Calculated properties

Within LDA, a nanosheet of LiScI4 in #12 (4-layer) (remark: doubtful) is found to have a directionally averaged hole effective mass (harmonic mean) of 0.608 m₀.
Within r2SCAN+D3(BJ)-ATM, a nanosheet of CuSe2Cl in #14 (2-layer) is found to have a directionally averaged hole effective mass (harmonic mean) of 0.979 m₀.
Ba3La3As2PSe3 in #8 was studied in r²SCAN, where its directionally averaged hole effective mass (harmonic mean) equals 0.588 m₀, its Hill shear modulus equals 31.14 GPa, its E_Hill equals 77.78 GPa, its energy of mixing ΔE_mix (reference states: BaLaPSe and BaLaAsSe, both in space group R3m) equals 0.599 meV per atom, its isotropic Poisson ratio (VRH) equals 0.249 and its v_L (polycrystal) equals 4.210 km/s.
Within OFR2, AgAuIn2O4 in P2/m is found to have a directionally averaged hole effective mass (harmonic mean) of 0.536 m₀.
In3GaAl2As2P4 in #8 was studied in PBEsol, where its directionally averaged hole effective mass (harmonic mean) equals 0.181 m₀ and its energy of mixing ΔE_mix (reference states: In3GaAl2As6 and In3GaAl2P6, both in space group Cm) equals 0.507 meV per atom.
Sr5SnS6 in C2/m was studied in PBEsol (remark: doubtful), where its directionally averaged hole effective mass (harmonic mean) equals 2.068 m₀.
Within OFR2, HfO2 in #60 (remark: doubtful) is found to have a directionally averaged hole effective mass (harmonic mean) of 3.743 m₀.
SrSiV2O8 in #147 was studied in HSE06, where its directionally averaged hole effective mass (harmonic mean) equals 1.726 m₀.
InGaS2Se in #36 was studied in r2SCAN+D3(BJ)-ATM, where its directionally averaged hole effective mass (harmonic mean) equals 0.867 m₀.
Within PBEsol, KCdFCl2 in #11 (remark: doubtful) is found to have a directionally averaged hole effective mass (harmonic mean) of 1.260 m₀.
Within LDA, a sheet of SnPS3 in R-3 (2 layers) is found to have a directionally averaged hole effective mass (harmonic mean) of 0.485 m₀.
Within rVV10, a sheet of AgGaP2S6 in C2 (2 layers) is found to have a directionally averaged hole effective mass (harmonic mean) of 0.869 m₀.